## clean NiAl(110), Hf atom (bonded to 4 Cl, and to Ni of the surface) of intact adsorbed HfCl4, θ = 1.08 nm⁻²
r2SCAN+rVV10 results
shortest Hf-Cl bond distance: 2.45 Å
longest Hf-Cl bond distance: 2.46 Å
adsorbate–surface Hf–Ni bond length: 2.39 Å
height above the topmost non-hydrogen atom of the adsorbate-free surface: 2.2 Å

## Cl at the Σ11 (113)[11̄0] symmetric tilt grain boundary of fcc Ir, one segregated atom for every 0.86 nm² of boundary
r2SCAN results
remark: this method missed its lab check
E_seg at the most favorable segregation site, relative to a substitutional site in bulk Ir (negative if bound): -1.23 eV

## free-standing (001) slab of tetragonal (P42/nmc) Hf₀.₅Zr₀.₅O₂ with 6 cation layers, orientation given for a 3.6 Å × 3.6 Å × 5.2 Å cell, alternating hafnium and zirconium planes, biaxial strain ε = -3%, bare surfaces
LDA on r2SCAN+rVV10 geometries results
remark: not checked against measurements
surface energy σ (mean of both faces, relative to the equally strained crystal): 1.65 J/m2
ΔE vs. unstrained bulk m-phase (P21/c): 551.9 meV per cation
E_bulk(parent crystal, same strain) − E_bulk(monoclinic P21/c, unstrained): 137.8 meV per cation
magnitude of the vacuum-level step across the film: 0.00 eV

## the reaction CH2* + O* → CH* + OH* on W(110)
rev-vdW-DF2 results
remark: not checked against measurements
energy of reaction with all species adsorbed separately: 0.40 eV

## ZnTe (space group F-43m), interstitial Ta, in the growth that favours it most, with chemical potentials relative to the elements of 0 eV for Ta
r2SCAN+rVV10 with HSE06 band edges results
remark: a lower state may be missing; an unsure finite-size correction; not checked against measurements
energy of formation for net charge +4 with the electron chemical potential at the VBM: 2.57 eV
energy of formation for net charge +3 with the electron chemical potential at the VBM: 1.85 eV

## gaseous Pt(tfac)2, tfac: trifluoroacetylacetonato
PBE0-D3(BJ) results
molecular dipole: 0.15 D
highest occupied molecular orbital eigenvalue, ε_HOMO: -6.77 eV
computed frontier orbital energy gap: 4.45 eV
vibrational zero-point energy: 478.9 kJ/mol
S°_298: 632 J/(mol K)
harmonic vibrational frequency of the most intense IR band: 1653 cm^-1

## SiC (space group #216), coherent twin interface on the (111) plane, rotation-type twin, boundary-to-boundary separation 35 Å
TASK on r2SCAN geometries results
remark: not checked against measurements
computed band gap of the perfect crystal: 1.994 eV

## amorphous multicomponent oxide with In, Ga and Zn cations in a mole ratio of 3:1:2, O atom (neighbours Zn at 1.89 Å (which has 4 O), Zn at 1.99 Å (5 O), In at 2.15 Å (5 O), In at 2.39 Å (4 O); 3.57 Å from the defect) at an O vacancy (charge 0; the missing O was bonded to 2 In and 1 Ga; nearest metals In at 1.7 Å, In at 1.9 Å, Ga at 2.3 Å, In at 3.3 Å and In at 3.7 Å)
HSE06 on r2SCAN geometries results
remark: such values missed their lab check; a learned potential made the glass; it may ionize in a larger cell
nuclear quadrupole coupling constant C_Q of ¹⁷O: 1.88 MHz
EFG asymmetry parameter η: 0.80

## the gas-phase dissociative electron attachment e⁻ + SiMe3(NEt2) → SiMe2(NEt2)⁻ + CH3
PBE0-D3(BJ)//ωB97X-D3(BJ) results
remark: not checked against measurements
thermodynamic threshold energy at 0 K: 2.97 eV

## β-Ga₂O₃, point defect Liᵢ, most stable configuration on the diffusion path
r2SCAN results
remark: not checked against measurements
charge-state +1 relaxation volume, Fermi level pinned to the valence band edge: 5.9 Å³
defect relaxation volume in charge state +1 at EF = E_CBM: 13.1 Å³

## isolated system of one neutral molybdenum atom and one neutral silver atom, state: lowest found, energy reference: free atoms
scalar-relativistic Hartree-Fock results
remark: not checked against measurements
energy relative to the separated atoms at R = 2.2 Å: 1.946 eV
energy relative to the separated atoms at R = 2.4 Å: 0.699 eV

## Si, point defect Mnᵢ, charge 0, spin 3/2, about C3v symmetry, nucleus: Si with 4 Si at 2.32 to 2.35 Å, 4.8 Å from the atom with the most spin
HSE06 results
N↑ − N↓ in the atom's Voronoi cell: 0.006 electrons
PAW-sphere s spin population of the atom: 0.003 electrons
p-orbital spin population in the atom's PAW sphere: 0.007 electrons
Nd↑ − Nd↓ in the atom's PAW sphere: -0.001 electrons

## 4-layer stack of BN in Ab Bc Ca Bc stacking, stacking listed bottom to top, anions in uppercase
optB86b-vdW results
remark: not checked against measurements
van der Waals gap between the facing atomic planes of layers 1 and 2 from the bottom: 3.259 Å
van der Waals gap between the facing atomic planes of layers 2 and 3 from the bottom: 3.250 Å
van der Waals gap between the facing atomic planes of layers 3 and 4 from the bottom: 3.258 Å

## gaseous W(NH2)⁺, quintet, cation of: amidotungsten
ωB97X-D3(BJ) results
distance between the tungsten and nitrogen atoms: 1.858 Å

## (0001) face of beta-Si₃N₄ carrying 6.0 NH₂ sites and 6.0 NH sites per nm², band of the antisymmetric N-H stretch of hydrogen-bonded NH2 bonded to Si (one mode per cell) at the reacting site after the step N-H* + MoF6 → N-MoF5* + HF, cell covering 1.5 square nanometres
PBEsol results
remark: the product may have lower forms
mean length of the bonds involved in the stretch: 1.025 Å

## gas-phase dipolar dissociation e⁻ + Y(OH) → Y⁺ + OH⁻ + e⁻
CCSD(T)//ωB97X-D3(BJ) results
remark: not checked against measurements; a ground state's spin is unsure
thermodynamic threshold energy at 0 K: 10.08 eV